First-principles data

1. ordered WS0.5Se0.5Te (P3m1): r2SCAN+D3(BJ) atomic volume 22.2 Å3/atom
2. Sr2Hf2ZrO8 (C2/m): TASK hole effective mass (harmonic mean over directions) 2.634 m_e
3. In3GaAl6As6Sb4 (C2), +1% uniaxial strain along [100]: HSE06 maximum first-shell bond length around aluminum 2.652 Å, mean transverse strain ε_trans -0.322 %
4. Na2FeBr4 (Cmmm), spins parallel: r2SCAN highest spin moment of any atom 3.508 Bohr magnetons